First-principles data

Calculations on the (110) surface of BaSn2O3 (space group C2/c) (10.0 Å film) with HISS+SOC yield an EA of 2.54 eV.
With r²SCAN+D3(BJ), we obtain for the (010) orthorhombic Ba2HfOS3 surface (space group Immm) (12.4 Å film) an EA of 2.64 eV.
Calculations on the (010) surface of Ga3Al2N2P3 (space group Cm) (3.6 Å film) with HISS yield an EA of 3.05 eV.
Calculations on the (100) tetragonal RbGdTe4 surface (space group P4/nbm) (13.5 Å film) with r2SCAN meta-GGA yield an EA of 3.61 eV.
With DFT-LDA, we obtain for a 2D sheet of monoclinic Sn2Mo2S5Se3 (space group Cm) (1 layer) (remark: doubtful) an EA of 5.30 eV.
Calculations on the (100) surface of NaMg2AlSe4 (space group I-42m) (6.3 Å film) with DFT (PBEsol) yield an EA of 3.81 eV.
Calculations on the (11-20) surface of MgZn3S3Se (space group P3m1) (3.9 Å film) with HSE06 hybrid DFT yield an EA of 2.83 eV.
Calculations on the (100) orthorhombic Mg2ZnO3 surface (space group Cmc21) (14.7 Å film) with HSEsol yield an EA of 2.45 eV.
With SG4, we obtain for the (100) tetragonal CaZrV2O8 surface (space group I-4m2) (3.5 Å film) an EA of 4.04 eV.
With BEEF-vdW, we obtain for the (100) tetragonal Zn5S4Te surface (space group I-4) (17.4 Å film) an EA of 4.39 eV.
Calculations on the (100) surface of Si2CGe (space group C2) (17.2 Å film) with HSE06 hybrid DFT yield an EA of 4.48 eV.
Calculations on the (010) surface of B3PAsSb (space group Cm) (8.5 Å film) with MS1 yield an EA of 4.60 eV.
With rVV10, we obtain for a 2D sheet of orthorhombic LaI3 (space group Cmcm) (1 layer) an EA of 4.01 eV.
With DFT (PBEsol), we obtain for a 2D sheet of triclinic CuC2NH2Br (space group P-1) (1 layer) an EA of 3.67 eV.
With r²SCAN+D3(BJ)-ATM, we obtain for the (100) tetragonal Cd2SnGeAs4 surface (space group I-42m) (8.8 Å film) an EA of 4.87 eV.
With HSE06 hybrid DFT, we obtain for the (010) monoclinic Sr2GeNAs surface (space group P21/m) (7.9 Å film) an EA of 2.38 eV.